Computed values

Calculations on monoclinic Sr2Ru3O8 (C2/m) with DFT-HSE06 yield a computed band-gap energy of 1.9 eV.
Calculations on MgMn2Cr2Te5 (P63/mmc) with DFT-r2SCAN (remark: the magnetic order is undecided) yield a largest atomic magnetic moment of 4.36 μ_B, a magnetisation μ0M of 0.00 T, a Fermi-level spin polarization magnitude of 0.00 % and an energetic preference for ferromagnetism over the lowest-lying alternative ordering of -42 meV per magnetic atom.
With DFT-r2SCAN, we obtain for the (104) surface plane of tetragonal Co3Ni (P4/nmm) (slab: large) a r²SCAN adsorption energy of H2O of -0.40 eV, a r²SCAN adsorption energy of NH3 of -0.86 eV and a ΔEad(H2O) − ΔEad(NH3) from DFT with r²SCAN of 0.47 eV.
With DFT-PBEsol, we obtain for the (001) surface of Ba5Ge3 (P4/ncc) a surface energy γ of 0.5 J m⁻².